Simulation summary

We ran r2SCAN-D4/SMD//B3LYP-D4 on the aqueous cleavage of the Zr-O bond of ZrF3-OZr(OH)3 (a cluster model of ZrO2) by water (3 further explicit waters, in pure water, hydrolysis) (remark: this method missed its lab check; includes the metal's uptake of water; the metal may hold too few waters; forms with a further bridge, which can be much lower, were left out) and found that its Gibbs energy of the reactant complex relative to the separated reactants (25 °C) is -105.3 kJ/mol and its Gibbs energy of the transition state relative to the separated reactants (Zr-O breaks, 25 °C) is -59.2 kJ/mol.